Compound, Space group, Case, Functional, Workfunction [eV]
Y₃MgAgAu₂Ga₂(011) slab, Amm2, Ga termination above Au, r2SCAN, 4.33
SrCu₃Ru₄O₁₂(100) slab, Im3̄, SrCu₃O₄ termination above 2 O, r2SCAN, 3.54
Mg3HfRh4, P4/mmm, "(101) surface, ending in half a plane of Mg over 2 Rh", r2SCAN, 3.87
LaMnSiN(001) slab, P4/nmm, N termination above La, r2SCAN, 2.33
YPdGa, Pnma, "(100) surface, ending in half a plane of Y over Y", r2SCAN, 2.84
SrIrP(111) slab, P2₁3, a half-occupied layer of Sr termination above Ir, r2SCAN, 3.55
Zr₈N₇(100) slab, C2/m, a half-occupied layer of N termination above 4 Zr, r2SCAN, 4.70
Ca₃IrIn₃Sn₂(101̄0) slab, P6̄2m, Ca termination above Sn, r2SCAN, 3.42
YZrSb(110) slab, I4/mmm, a half-occupied layer of Zr termination above YSb, r2SCAN+rVV10, 3.49
CaYPd4In2, P-6m2, "(10-10) surface, ending in 2 In over YPd2", r2SCAN, 3.92
Ba2YCu4O8, Cmmm, "(110) surface, ending in CuO over O", r2SCAN, 4.64
Sc₃MgRu₂(101) slab, P4/mmm, Ru termination above Sc, r2SCAN, 3.40
HoIn3, Pm-3m, "(110) surface, ending in half a plane of In over HoIn", r2SCAN, 3.96
YNi₄Al₈(100) slab, I4/mmm, Al termination above Al and 4 Ni, r2SCAN, 4.48
Sc₂Co(101) slab, I4/mcm, Sc termination above Co, r2SCAN, 3.48
MgIr3Ga2, P4/mmm, "(001) surface, ending in Mg over Ir", r2SCAN, 2.62
YRu₂P₂(103) slab, I4/mmm, Ru termination above P, r2SCAN, 3.97
Hf₂In(001) slab, I4/mmm, In termination above Hf, r2SCAN, 4.67
BaAu₂Sn₂(001) slab, P4/nmm, Au termination above 2 Sn, r2SCAN, 4.65
Sc₅Hf₃N₈(011̄2) slab, R3̄m, Sc₃HfN₄ termination above Sc₂Hf₂N₄, r2SCAN, 2.03
La₂Ni₄GaSb₃(100) slab, P4̄m2, LaNi₂GaSb termination above LaNi₂Sb₂, r2SCAN, 3.96
Sc₂CoSi₂(201̄) slab, C2/m, Sc termination above ScSi, r2SCAN, 3.21
V₃Cr₃Ga₂(011̄2) slab, R32, a half-occupied layer of VCr termination above VCr and 2 Ga, r2SCAN, 3.96
Mg₁₇GaAl₁₁(001) slab, Cm, "2 Mg termination above 2 Al, Mg, 2 Mg, Mg and 3 Al", r2SCAN, 3.77